SiH2I2* → SiH2I* + I*, Co/Si-terminated CoSi(100), 2.6 acac nm⁻² precoverage, 1.56 nm² cell, acac: acetylacetonate by harmonic transition-state theory on r2SCAN+rVV10//rev-vdW-DF2 (remark: the same calculation in rev-vdW-DF2 missed its lab check on clean surfaces' barriers; the slab's lower magnetic state isn't used) → log10 of the reaction probability per collision from the gas (300 °C, if the layer doesn't block it) 0.0
ordered Mg0.5Zn0.5O (space group Pmc2_1, #26), In_Mg, ordered alloy, elemental reference states for all atomic chemical potentials by HSE06 (remark: a lower state may be missing; not checked against measurements) → formation energy with Fermi level in mid gap 2.12 eV, most stable charge with Fermi level in mid gap 1 e, formation energy with Fermi level at valence band top (charge +1) 0.19 eV
RuCl4 adsorbed on the Al-terminated (100) face of RuAl after preadsorption of 2.8 CH3CH(CH2)CH3 species per nm², slab area 1.07 × 10⁻¹⁴ cm² per cell by rev-vdW-DF2 (remark: the layer rearranges into a higher form than its reference, and a lower one may exist) → net Bader charge on the adsorbate -2.70 e, work function change on adsorption 1.08 eV, highest harmonic wavenumber of the adsorbate 288 cm-1
hexagonal La2O3(0001) + 3.3 HF/nm² (adsorbed on the bare surface), removal of one surface atom as LaF3(g), periodic surface cell, 1.20 nm² in area by rev-vdW-DF2//r2SCAN+rVV10 (remark: not checked against measurements; a rebuilt layer, which a real surface needn't reach; an upper bound) → removal energy (at the easiest site found, with any ligands taken from the surface) 8.09 eV
NiF2(110) surface, reaction Ni* + 2 F* + Zn(C2H5)2(g) → Ni vacancy + NiF(C2H5)(g) + ZnF(C2H5)(g) at a top Ni atom (originally bonded to 5 F), periodic surface cell, 1.20 nm² in area by ωB97M-V//r2SCAN+rVV10 (remark: r2SCAN+rVV10 missed its lab check on which materials etch; another spin state is close in energy) → overall reaction energy per atom removed 5.85 eV
F-43m BAs containing 5.7×10²⁰ cm⁻³ of Ge_As defects (1.56% of As sites), neutral dopants in a periodic supercell, undoped r2SCAN lattice parameters, without SOC by TASK on r2SCAN geometries (remark: the same calculation in HSE06 missed its lab check) → calculated change in the band gap (undoped host with as many holes in jellium) 0.010 eV, optical effective mass (undoped host with as many holes in jellium) 0.292 m_e, unscreened plasma energy (undoped host with as many holes in jellium) 1.64 eV
W-doped InGaZnO4 (R3m, 4% of In sites, 4.9×10²⁰ cm⁻³), Ga, Zn in separate layers, ordered array of neutral dopants, undoped-host r2SCAN cell, site point group 3m, SOC off by LAK on r2SCAN geometries (remark: the same calculation in HSE06 missed its lab check; dopant states pin the Fermi level, so the carrier count is an estimate) → rise of the absorption edge (undoped host with as many electrons in rigid bands) 0.593 eV, optical effective mass (undoped host with as many electrons in rigid bands) 0.330 m_e, unscreened plasma energy (undoped host with as many electrons in rigid bands) 1.14 eV
the reaction Ni(dmap)2* → Ni(dmap)* + dmap* on Al-terminated Ni2Al3(10-11), dmap: 1-dimethylamino-2-propoxide by optB88-vdW//rev-vdW-DF2 (remark: the same calculation in rev-vdW-DF2 missed its lab check) → activation barrier from the adsorbed reactant 0.30 eV, energy of the transition state relative to the gas-phase reactant -5.30 eV